DFT results

A 2D sheet of MoSeTe was studied in HSEsol, where its E$_{vac}$ − E$_{CBM}$ equals 3.79 eV. Within HISS+SOC, Ba$_{2}$CaWO$_{6}$ (110) in Fm-3m (t$_{film}$ = 11.8 Å) is found to have an E$_{vac}$ − E$_{CBM}$ of 2.01 eV.